With r²SCAN, we obtain for Ta6MoPd (I4/mmm) an absorption of a small sphere in water (400 to 700 nm) of 13 μm²/μm³ and an absorption of a small sphere in water (700 to 1350 nm) of 3.5 μm²/μm³.

Calculations on Y6Pd2Zn (Immm, #71) with r²SCAN yield a unscreened plasma energy of free electrons of 1.68 eV, a least unscreened plasma energy over polarisations of 1.40 eV, a lowest plasmon of 11.87 eV, a plasmonic quality −ε1/ε2 at 633 nm of 0.19, a sunlight absorbed by an opaque piece of 42 % and a daylight through a 10 nm film of 27 %.

With HSE06, we obtain for NaMn5Cl12 (C2/m) a sizes of the largest moments within atomic spheres (Mn) of 4.51 μB.

Calculations on C38H18O12S2 (P-1, #2) with r2SCAN+rVV10 shifted to the HSE06 gap yield a refractive index at 589 nm (at 53° from c) of 1.59, a refractive index at 589 nm (at 37° from c) of 2.42 and a refractive index at 589 nm (at 31° from b) of 2.46.

With r²SCAN, we obtain for La2PdPtSn4 (Amm2, #38) an interband ε2 (0.5 eV) of 40, an interband ε2 (0.75 eV) of 31, an interband ε2 (1 eV) of 25, an interband ε2 (1.25 eV) of 20, an interband ε2 (1.5 eV) of 20 and an interband ε2 (2 eV) of 17.

Calculations on GaSnS3 (P21) with r2SCAN+rVV10 yield a permittivity at 633 nm (ε1) of 9.2 and a permittivity at 633 nm (ε2) of 0.50.

Calculations on KBi(CO3)2 (C2/c, #15) with r2SCAN shifted to the HSE06 gap yield a refractive index at 589 nm (at 22° from c) of 1.70, a refractive index at 589 nm (at 46° from a) of 1.84 and a refractive index at 589 nm (along b) of 1.84.

Calculations on Cu3AmTe3 (R-3, #148) with r²SCAN yield a nearest neighbours (Cu–Te) of 2.58 Å and a nearest neighbours (Am–Te) of 3.14 Å.